DFT results

[r2SCAN] CaLa2InO [No. 123], neutral In_La center, cell size N_atoms = 30: mean density of states in a window of roughly ±0.4 eV centred on EF = 0.550 states/eV per atom
[HSE06+D3(BJ)] Cu2Sb2S5 [No. 12] (remark: doubtful: it includes the strain energy of another functional's geometry): enthalpy of formation = -0.20 eV per atom
[PBEsol] B1 PbTe, Ta_Pb center, 1/16 substitution (remark: doubtful: the moment doesn't fit the electron count, so bands are partly filled on this k-mesh): theoretical largest gap near EF = 0.846 eV, theoretical HOMO-LUMO gap = 0.000 eV [experiment: undoped PbTe (cubic, Fm-3m): band gap 0.31 eV (298 K)]
[PBEsol] HfZr2V2N5 [R-3m] (remark: not the ground state; doubtful): mean density of states in a window of roughly ±0.4 eV centred on EF = 0.572 states/eV per atom
[r2SCAN] Ba2Mg6SiGe2 [No. 38]: cell volume per atom = 26.1 Å3/atom
[PBEsol] Nb4V2CN5 [P3m1], As substituting for N (site 4 of 5), 1 in 20: mean density of states in a window of roughly ±0.4 eV centred on EF = 0.394 states/eV per atom
[r2SCAN] LuScV3O8 [No. 8]: enthalpy of formation = -3.16 eV per atom
[PBEsol] PtNi2 [C2/m], (010) surface, 5.5 Å film: work function = 5.26 eV